Compound; Theory; Remark; Result
the reaction CHCHC(CC)CHCHCC* + O* → CCHC(CC)CHCHCC* + OH* on Ru(0001); harmonic transition-state theory on optB88-vdW//rev-vdW-DF2; the same calculation in rev-vdW-DF2 missed its lab check on barriers; "log10 k_fwd (s⁻¹ per site, unit coverages) at 200 °C -0.6; log10 k_fwd (s⁻¹ per site, unit coverages) at 300 °C 1.9; log10 k_fwd (s⁻¹ per site, unit coverages) at 400 °C 3.6; lg(k_rev/s⁻¹) at 300 °C, site-normalised, unit coverages 5.1"
the reaction CH3CO* → CH3* + CO* on Mo(321); harmonic transition-state theory on RPBE//rev-vdW-DF2; -; "lg(k_fwd/s⁻¹) at 200 °C 2.0; lg(k_fwd/s⁻¹) at 300 °C 4.0; lg(k_fwd/s⁻¹) at 400 °C 5.5; lg(k_rev/s⁻¹) at 300 °C, site-normalised, unit coverages -0.9"